Calculated properties

Si-H/NH-terminated β-Si3N4(0001) (6.0 and 6.0 nm⁻², respectively), reaction MoF6 → MoF5* + F* (opening one of the surface's Si-N bonds), 1.50 nm² periodic slab model | r2SCAN+rVV10 | product-state length of the newly formed Mo–N bond 1.92 angstrom | product-state length of the newly formed F–Si bond 1.60 angstrom
bare Rh(111), inhibitor layer of (dimethylamino)trimethylsilane (bound by SiMe3(NMe2) → SiC5H14N* + ½ H2), 0.99 nm² cell, 1.0 molecules per nm² | r2SCAN+rVV10 | fraction of the surface shadowed by the molecules' van der Waals spheres 0.44 | largest pinhole diameter 4.9 angstrom | average layer height above the surface, taken at the molecules' uppermost atoms 5.4 angstrom
bare ruthenium(0001), reaction C5H7N2* + H2 → IMe + H* at a full inhibitor layer of 1,3-dimethylimidazol-2-ylidene (bound by IMe → C5H7N2* + ½ H2; 3.8 per nm²), 1.57 nm² surface unit cell, gas-phase pressure of 10 Pa | transition-state theory on optB88-vdW//r2SCAN+rVV10 (remark: r2SCAN+rVV10 missed its lab check on layers' densities and losses; a barrierless path may exist; the loss may only thin the layer; the saddle may be that of another motion) | log10 of the net rate per site in s⁻¹ at 150 °C, ignoring competing reactions -8.8 | log10 of the net rate per site in s⁻¹ at 250 °C, ignoring competing reactions -5.3 | log10 of the net rate per site in s⁻¹ at 350 °C, ignoring competing reactions -3.1 | log10 of the net rate per site in s⁻¹ at 450 °C, ignoring competing reactions -1.5
(110) face of silicon in which every outermost atom carries one hydrogen atom, bis(cyclopentadienyl)ruthenium adsorbed, 1.25 nm² surface unit cell, gas-phase pressure of 10 Pa | transition-state theory on ωB97M-V//r2SCAN+rVV10 (remark: not checked against measurements) | log10 of the equilibrium fractional coverage of the molecular (non-dissociated) precursor state at 250 °C, ignoring its reactions -8.0
bare Cu(100), reaction [C4H9S]* + Hf(NMe2)4 → NMe2* + [C4H9S]Hf(NMe2)3 (Hf(NMe2)4 = tetrakis(dimethylamido)hafnium) at a full inhibitor layer of butanethiol (bound by BuSH → C4H9S* + ½ H2; 5.9 per nm²), less one molecule per cell,, 1.01 nm² cell, gas at 10 Pa | transition-state theory on rev-vdW-DF2//r2SCAN+rVV10 (remark: not checked against measurements; a surface atom is drawn up, over an unknown barrier; an inhibitor lifts off the surface, over an unknown barrier; from a constrained structure, not a true saddle; the final products' energy is unknown; the reference layer relaxed to a lower form; with estimated vibrations) | log10 of the net rate per site in s⁻¹ at 150 °C, ignoring competing reactions -32.1 | log10 of the net rate per site in s⁻¹ at 250 °C, ignoring competing reactions -27.0 | log10 of the net rate per site in s⁻¹ at 350 °C, ignoring competing reactions -23.5
amorphous HfO2 with 6.7 OH per nm², reaction C7H8N* + H* → toluidine at a full inhibitor layer of p-toluidine (bound by toluidine + OH* → C7H8N* + H2O; 4.2 per nm²), 1.19 nm² cell | transition-state theory on optB88-vdW//r2SCAN+rVV10 (remark: r2SCAN+rVV10 missed its lab check on layers' densities and losses; one patch of a glass that a learned potential made) | log10 of the net rate per site in s⁻¹ at 150 °C, ignoring competing reactions 1.0 | log10 of the net rate per site in s⁻¹ at 250 °C, ignoring competing reactions 4.4 | log10 of the net rate per site in s⁻¹ at 350 °C, ignoring competing reactions 6.7 | log10 of the net rate per site in s⁻¹ at 450 °C, ignoring competing reactions 8.3
amorphous Al2O3 with 7.2 OH per 100 Å² of surface, MoCl5 adsorbed on a full inhibitor layer of 2,2,6,6-tetramethyl-3,5-heptanedione (enol) (bound by Hthd + OH* → C11H19O2* + H2O; 1.8 per nm²), less one molecule per cell,, 1.11 nm² periodic slab model | HSE06-D3(BJ)//r2SCAN+rVV10 (remark: not checked against measurements; energies may be too low, as the slab itself rearranged; one patch of a glass that a learned potential made; the slab has a lower form) | ΔE_ads for the molecularly adsorbed state (negative = stable) -2.23 eV
bare Co(0001), Co(CO)3(NO) adsorbed, 0.84 nm² cell | r2SCAN+rVV10 | adsorption-induced change in cell dipole moment, positive with the positive end outward -0.22 e Å | work-function shift on adsorption 0.48 eV | ZPVE contribution to the adsorption energy -0.07 eV | entropy change on adsorption (harmonic approximation, 250 °C, 1 bar) -203 J/(mol K)
amorphous SiO2 with 4.1 Si-CH3 per nm², reaction Mo(PhEt)2 → Mo(PhEt)* + PhEt (Mo(PhEt)2 = bis(ethylbenzene)molybdenum), 1.45 nm² cell, gas at 10 Pa | transition-state theory on optB88-vdW//r2SCAN+rVV10 (remark: r2SCAN+rVV10 missed its lab check on sticking probabilities; a higher saddle may lie on the way; a lower path may exist; an unconfirmed saddle; from a constrained structure, not a true saddle; may include the release of crowding strain; one patch of a glass that a learned potential made; the slab may have a lower form) | log10 of the net rate per site in s⁻¹ at 150 °C, ignoring competing reactions -19.2 | log10 of the net rate per site in s⁻¹ at 250 °C, ignoring competing reactions -14.6 | log10 of the net rate per site in s⁻¹ at 350 °C, ignoring competing reactions -11.5 | log10 of the net rate per site in s⁻¹ at 450 °C, ignoring competing reactions -9.3
Mo native oxide, modeled as a-MoO3 with 4.1 OH/nm², reaction Ru(EtCp)2 → C14H17Ru* + H* (by C-H scission; Ru(EtCp)2 = bis(ethylcyclopentadienyl)ruthenium) at a full inhibitor layer of butylphosphonic acid (bound by BuPO3H2 + OH* → PC4H10O3* + H2O; 3.4 per nm²), 1.46 nm² surface unit cell, gas-phase pressure of 10 Pa | transition-state theory on optB88-vdW//r2SCAN+rVV10 (remark: not checked against measurements; a structure isn't fully relaxed; from a constrained structure, not a true saddle; one patch of a glass that a learned potential made; with estimated vibrations) | Arrhenius activation energy Ea with the adsorbed state as initial state, T = 250 °C 2.48 eV | lg(k/s⁻¹) for the reaction starting from the adsorbed state, 250 °C -10.3 | log10 of the backward rate constant (s⁻¹) at 250 °C -1.7 | log10 of the forward rate per site in s⁻¹ at 250 °C, ignoring the reverse reaction -16.3
clean TiN(100) surface, reaction AlHMe2 → C2H6Al* + H* (by C-H scission, on the surface's metal atoms; AlHMe2 = hydridodimethylaluminium) at a full inhibitor layer of aniline (bound by aniline → C6H6N* + ½ H2; 4.5 per nm²), 1.78 nm² periodic slab model | rev-vdW-DF2//r2SCAN+rVV10 (remark: not checked against measurements; other bonds change too) | reaction energy from the separated reactants to the adsorbed products 0.97 eV
NiSi(010) (bare, space group Pnma, shortest axis b), reaction Hf(NMe2)4 → Hf(NMe2)3* + NMe2* (Hf(NMe2)4 = tetrakis(dimethylamido)hafnium) at a full inhibitor layer of aniline (bound by aniline → C6H6N* + H*; 2.7 per nm²), less one molecule per cell,, 1.13 nm² periodic slab model | optB88-vdW//r2SCAN+rVV10 (remark: not checked against measurements; an unconfirmed saddle; the slab has a lower form) | TS energy relative to separated reactants -0.53 eV | activation energy Ea referenced to the adsorbed state 0.82 eV | ΔE‡ shift of the TS level by the inhibitor (inhibited − uninhibited, best site on each) 1.47 eV
bare tungsten(110), reaction Ru(EtCp)2 → Ru(EtCp)* + EtCp* (Ru(EtCp)2 = bis(ethylcyclopentadienyl)ruthenium) at a full inhibitor layer of butanethiol (bound by BuSH → C4H9S* + ½ H2; 6.1 per nm²), 1.48 nm² periodic slab model | rev-vdW-DF2//r2SCAN+rVV10 (remark: not checked against measurements; from a constrained structure, not a true saddle; the inhibitors move aside, over an unknown barrier) | TS energy relative to separated reactants 10.41 eV | activation energy Ea referenced to the adsorbed state 10.81 eV | ΔE‡ shift of the TS level by the inhibitor (inhibited − uninhibited, best site on each) 13.29 eV
Mo(110) with a (2×1) array of threefold-coordinated O adatoms at a coverage of 0.5 ML, reaction MoO2Cl2 → MoO2Cl* + Cl* at a full inhibitor layer of aniline (bound by aniline → C6H6N* + ½ H2; 3.9 per nm²), less one molecule per cell,, 1.82 nm² periodic slab model | r2SCAN+rVV10 (remark: not checked against measurements; a higher saddle may lie on the way; the inhibitors move aside, over an unknown barrier) | TS energy relative to separated reactants -0.52 eV | activation energy Ea referenced to the adsorbed state 1.61 eV | ΔE‡ shift of the TS level by the inhibitor (inhibited − uninhibited, best site on each) 1.61 eV
GaN(0001) with 3/4 ML OH and 1/4 ML H2O on the top-layer Ga atoms, HfCl4 adsorbed, 1.05 nm² surface unit cell, gas-phase pressure of 10 Pa | transition-state theory on optB88-vdW//r2SCAN+rVV10 (remark: not checked against measurements; includes a surface proton's move; the polar slab has an unscreened field; the slab has a lower form) | log10 of the equilibrium fractional coverage of the molecular (non-dissociated) precursor state at 250 °C, ignoring its reactions 0.0
amorphous InGaZnO4 with 6.9 OH per nm², reaction O-H* + Ru(tmm)(CO)3 → O-Ru(CO)3(tmm·H)* (Ru(tmm)(CO)3 = tricarbonyl(trimethylenemethane)ruthenium) at a full inhibitor layer of aniline (bound by aniline + OH* → C6H6N* + H2O; 4.3 per nm²), 1.16 nm² cell, gas at 10 Pa | transition-state theory on rev-vdW-DF2//r2SCAN+rVV10 (remark: not checked against measurements; from a constrained structure, not a true saddle; one patch of a glass that a learned potential made; the final products' energy is unknown; the slab has a lower form; with estimated vibrations) | log10 of the net rate per site in s⁻¹ at 150 °C, ignoring competing reactions -39.7 | log10 of the net rate per site in s⁻¹ at 250 °C, ignoring competing reactions -32.3 | log10 of the net rate per site in s⁻¹ at 350 °C, ignoring competing reactions -27.2
OH/H-terminated Si0.5Ge0.5(100) (Si-OH and Ge-H on every dimer, alternating from side to side along the row), MoCl5 adsorbed, 1.22 nm² surface unit cell, gas-phase pressure of 10 Pa | transition-state theory on r2SCAN+rVV10 (remark: not checked against measurements; one random arrangement of the alloy) | log10 of the equilibrium fractional coverage of the molecular (non-dissociated) precursor state at 250 °C, ignoring its reactions 0.0
disordered RuO2 adlayer on Ru(0001) with surface OH coverage of 3.8 per nm² (model of native RuOx on Ru), reaction Ru(chd)(CO)3 → Ru(chd)(CO)2* + CO (Ru(chd)(CO)3 = tricarbonyl(1,3-cyclohexadiene)ruthenium), 1.57 nm² periodic slab model | r2SCAN+rVV10 (remark: this method missed its lab check on barriers; a lower, reacted state exists; a structure isn't fully relaxed; one patch of a glass that a learned potential made; other bonds change too) | activation energy Ea referenced to the adsorbed state 0.64 eV
amorphous WO3 with 4.1 × 10¹⁴ OH/cm² (model of W native oxide), reaction C4H10O3P* + H2 → BuPO3H2 + H* at a full inhibitor layer of butylphosphonic acid (bound by BuPO3H2 + OH* → PC4H10O3* + H2O; 1.4 per nm²), 1.46 nm² periodic slab model | ωB97M-V//r2SCAN+rVV10 (remark: r2SCAN+rVV10 missed its lab check on layers' densities and losses; a lower path may exist; one patch of a glass that a learned potential made) | activation energy Ea referenced to the adsorbed state 2.47 eV | TS energy relative to separated reactants 2.35 eV
bare cubic-phase TaN(100) with a distortion, reaction Hacac → C5H8O2* (in which its C bonds to the surface's N; Hacac = acetylacetone (enol)), 1.54 nm² periodic slab model | r2SCAN+rVV10 (remark: this method missed its lab check on barriers; a structure isn't fully relaxed; the ideal slab's distortion is peculiar to this cell) | activation energy Ea referenced to the adsorbed state 1.88 eV | TS energy relative to separated reactants -1.60 eV
wurtzite CoO(0001) with 5.7 bridging OH per nm² (a model of cobalt's native oxide), reaction Ru(EtCp)2 → C14H17Ru* + H* (by C-H scission, and then H2O leaves to the gas; Ru(EtCp)2 = bis(ethylcyclopentadienyl)ruthenium) at a full inhibitor layer of 3-hexyne (bound by hexyne + H* → C6H11*; 2.8 per nm²), less one molecule per cell,, 1.40 nm² cell, gas at 10 Pa | transition-state theory on r2SCAN+rVV10 (remark: not checked against measurements; with estimated vibrations) | log10 of the net rate per site in s⁻¹ at 150 °C, ignoring competing reactions -11.2 | log10 of the net rate per site in s⁻¹ at 250 °C, ignoring competing reactions -8.5 | log10 of the net rate per site in s⁻¹ at 350 °C, ignoring competing reactions -6.7
AlN(0001), with NH2 on three in four of the top Al atoms and NH3 on the rest, carrying the product of N-H* + Ru(cymene)(chd) → N-Ru(cymene)(chd·H)*, reaction Ru(cymene)(chd·H)* + H2 → Ru(chd·H)(H2)* + cymene (with the co-reactant's H-H bond parted), 1.00 nm² periodic slab model | r2SCAN+rVV10 (remark: not checked against measurements; a lower path may exist; a structure isn't fully relaxed; crowded by its periodic images; the ligand could probably leave far faster unaided; the polar slab has an unscreened field; the precursor's own reaction is doubtful; the reference surface relaxed to a lower form) | highest energy barrier from a minimum lying on the path itself 0.12 eV
bare TiN(100) versus amorphous Si3N4 with 4.3 NH2 and 4.3 NH per nm², initial uptake of (cyclopentadienyl)tris(dimethylamido)zirconium with no inhibitor, precursor at 10 Pa | transition-state theory on optB88-vdW//r2SCAN+rVV10 (no better than guessing on published processes) (remark: r2SCAN+rVV10 missed its lab check on sticking probabilities; first steps on ideal surfaces, not a film's selectivity; one patch of a glass that a learned potential made; the slab has a lower form; this approach missed its lab check on selectivity; uptake on TiN(100) may be too high) | log10 of the uptake rate on TiN(100) over that on Si3N4 at 150 °C 0.2 | log10 of the uptake rate on TiN(100) over that on Si3N4 at 250 °C 1.3 | log10 of the uptake rate on TiN(100) over that on Si3N4 at 350 °C 1.2
clean NiAl(110) surface, tetrakis(ethylmethylamido)hafnium adsorbed, 0.92 nm² surface unit cell, gas-phase pressure of 10 Pa | transition-state theory on rev-vdW-DF2//r2SCAN+rVV10 (remark: not checked against measurements; crowded by its periodic images) | log10 of the equilibrium fractional coverage of the molecular (non-dissociated) precursor state at 250 °C, ignoring its reactions -1.4